Computed values

formula & symmetry & system & method & remark & result \\
\hline
GaN & - & (Fe_Ga + Be_i) complex, defect charge +1, total spin 2, approximate point group Cs & PBEsol on HSE06 geometries & - & net unpaired spin on all beryllium atoms combined 0.00 electrons; net unpaired spin on all iron atoms combined 3.35 electrons; net unpaired spin on all gallium atoms combined 0.12 electrons; net unpaired spin on all nitrogen atoms combined 0.54 electrons \\
beta-Ga2O3 & No. 12 & (Be_Ga + Li_i) complex, q = +1, S = 1/2, 4-fold coordinated Ga site with a mean O–Ga distance of 1.84 Å, approximate Cs symmetry & PBEsol on HSE06 geometries & - & net unpaired spin on all beryllium atoms combined 0.00 electrons; net unpaired spin on all gallium atoms combined -0.01 electrons; net unpaired spin on all lithium atoms combined 0.00 electrons; net unpaired spin on all oxygen atoms combined 1.02 electrons \\
C & Fd-3m & Be on C's site next to interstitial H, charge 0, spin 1/2, about Cs symmetry & r2SCAN on HSE06 geometries & probably depends on the cell's size & net unpaired spin on all beryllium atoms combined 0.06 electrons; net unpaired spin on all carbon atoms combined 0.92 electrons; net unpaired spin on all hydrogen atoms combined 0.02 electrons \\